According to HSE06, NaO (P6<sub>3</sub>/mmc, No. 194) has a computed energy band gap of 3.9 eV.

At the HSE06 level, ordered Ga<sub>0.75</sub>Al<sub>0.25</sub>Sb<sub>0.25</sub>As<sub>0.75</sub> (P3m1, No. 156) shows a computed energy band gap of 0.3 eV.

At the LDA level, In2Al3Sb5 (R3m) shows a computed energy band gap of 0.4 eV.

According to r²SCAN, BrH<sub>2</sub>I<sub>3</sub>Na<sub>2</sub> (Fmm2, No. 42) has a computed energy band gap of 3.8 eV.

According to HSEsol, ordered Ti<sub>0.75</sub>Zr<sub>0.25</sub> (Cmmm, No. 65) (keeping the Sc<sub>3</sub>Zr lattice) has a computed energy band gap of 0.0 eV. Experimentally, unstrained Ti0.75Zr0.25 (alloy, α (hcp), P63/mmc) has a band gap of 0 eV (a metal, no gap).

At the DSH level, GeHfO<sub>4</sub> (I4<sub>1</sub>/amd, No. 141) shows a computed energy band gap of 7.6 eV.

At the optB88-vdW level, Br<sub>6</sub>GeK<sub>2</sub>Pb (R3, No. 146) (at 3 GPa) shows a computed energy band gap of 2.5 eV.

At the PBEsol level, ordered In<sub>0.6</sub>Ga<sub>0.4</sub>P<sub>0.6</sub>As<sub>0.4</sub> (R3m, No. 160) shows a computed energy band gap of 0.0 eV.

According to PBEsol, InLiTe<sub>2</sub> (P-3m1, No. 164) (at 2 GPa) (remark: doubtful: the gap is so narrow that the bands may be crossed or inverted) has a computed energy band gap of 0.1 eV. Experiment gives InLiTe2 (tetragonal, I-42d) at ambient pressure a band gap of 1.5 eV (direct).

According to HSE06, NiSi2 (Fm-3m) (+6.75% shear strain between [110] and [001]) has a computed energy band gap of 0.0 eV.

At the HSEsol level, AgPd<sub>2</sub>Pt<sub>2</sub>Sr (Imm2, No. 44) shows a computed energy band gap of 0.0 eV.

At the HSE06 level, K2PtTe2 (Immm) shows a computed energy band gap of 1.5 eV.

At the HSE06 level, CdIn2SiO6 (R-3) shows a computed energy band gap of 2.8 eV.

At the M08-HX level, Cu<sub>2</sub>S<sub>3</sub>SeSiSr (P1, No. 1) (-0.8% (001) biaxial strain) shows a computed energy band gap of 4.9 eV.

At the r²SCAN level, Al<sub>2</sub>As<sub>3</sub>B (Imm2, No. 44) shows a computed energy band gap of 1.1 eV.

According to GW (G0W0 from r²SCAN), ordered Sb<sub>2</sub>Se<sub>2</sub>Te<sub>0.5</sub>S<sub>0.5</sub> (P2/m, No. 10) has a computed energy band gap of 0.4 eV.